First-principles data

According to DFT-PBEsol, the point defect Cu_Ni in Cl3CsNi (P6_3/mmc, No. 194) (x_Cu = 12.5%) (remark: doubtful) has a M_tot per cell of 14.95 Bohr magnetons.
According to RPBE, the neutral point defect V_Cd in defect chalcopyrite CdGa2Te4 (I-4, No. 82) (supercell size: 35 atoms) (remark: doubtful) has a M_tot per cell of 0.000 Bohr magnetons.
At the DFT-r2SCAN level, Cu substituting for Zn in zinc-blende ZnS (F-43m) (25% Cu) (remark: doubtful) shows a M_tot per cell of 0.312 Bohr magnetons and a max. atomic spin moment m_s of 0.135 Bohr magnetons.
At the r²SCAN+rVV10 level, the point defect O_F in rutile F2Ni (P4_2/mnm, No. 136) (-0.8% biaxial strain in the (001) plane, 1/16 doping) shows a M_tot per cell of 1 Bohr magnetons and a max. atomic spin moment m_s of 1.774 Bohr magnetons.